Simulation summary

crystal; space group; theory; result
YCu2Zn9; I4_1/amd; DFT-PBEsol; "density 7.70 g/cm³; energy above competing phases -6 meV/atom; states at Fermi level 0.23 per eV per atom"
KBa3Ga5Se10Cl2; P1; r2SCAN+rVV10; "density 4.75 g/cm³; energy above competing phases 0 meV/atom; cohesive energy 3.98 eV/atom"
Pd2Bi; I4/mmm; DFT-r2SCAN; "density 12.56 g/cm³; energy above competing phases 31 meV/atom; cohesive energy 3.73 eV/atom; states at Fermi level 0.39 per eV per atom"
LaAuO; P4/nmm; DFT-r2SCAN; "density 9.42 g/cm³; energy above competing phases -14 meV/atom; cohesive energy 5.80 eV/atom"